Simulation summary

## monoclinic SiSe2 (silicon(IV) selenide) in P21/c, Pb_Si defect (site 2 of 2), 1/8 substitution
rVV10 results
energy of substitution: 1.25 eV

## rhombohedral Sb4Te3 in R-3m, Cd_Sb defect (3-fold site), 1/16 substitution
MACE-MPA-0 (machine-learned potential) results
energy of substitution: 0.24 eV

## trigonal Hf2TiS4Se2 in P-3m1, As_Se defect, 1/8 substitution
r2SCAN+D3(BJ) results
remark: doubtful
energy of substitution: 2.31 eV

## trigonal MoVSe2Te2 in P3m1, Sc_V defect, 1/4 substitution
rVV10 results
energy of substitution: -0.97 eV

## orthorhombic lanthanum copper oxide, Bi_Cu defect, 1/4 substitution
r2SCAN results
energy of substitution: 2.24 eV

## orthorhombic CoNiAgCu in Pmm2, Cd_Ag defect, 1/8 substitution
PBEsol results
energy of substitution: -0.26 eV

## cubic NiAl7 in Fm-3m, Zn_Al defect (next to 12 Al), 1/28 substitution
LDA results
remark: doubtful: it includes the strain energy of another functional's geometry
energy of substitution: 0.20 eV

## monoclinic Ca4LuB3O10 in Cm, Al_B defect (site 2 of 2), 1/6 substitution
HSE06 results
energy of substitution: 0.52 eV

## orthorhombic Pb3SnS4 in Amm2, Br_S defect (next to 3 Pb and 2 Sn), 1/12 substitution
rev-vdW-DF2 results
energy of substitution: 0.03 eV

## B1 zirconium(III) nitride, H_N defect, 1/16 substitution
MACE-MPA-0 (machine-learned potential) results
energy of substitution: 2.37 eV

## Heusler TiCo2Al in Fm-3m, Ni_Co defect, 1/16 substitution
PBEsol results
energy of substitution: 0.12 eV

## orthorhombic Y2Pd4CuGa3 in C222, Ag_Pd defect (site 2 of 3), 1/12 substitution
r2SCAN results
energy of substitution: 1.29 eV

## tetragonal LaRhAl5 in P4/mmm, Zn_Al defect (3-fold site), 1/20 substitution
r2SCAN results
energy of substitution: 0.51 eV

## PrNi4Cd in F-43m, Ga substituting for Cd, 1 in 4
PBEsol results
energy of substitution: -0.47 eV

## Hf2Zr2S3Se5 in Pm, In substituting for Zr (next to 1 S and 5 Se), 1 in 4
r2SCAN+D3(BJ)-ATM results
energy of substitution: 4.26 eV

## tetragonal CoAg2Al2 in I4mm, Ga_Al defect (12-fold site), 1/10 substitution
r2SCAN results
energy of substitution: 0.31 eV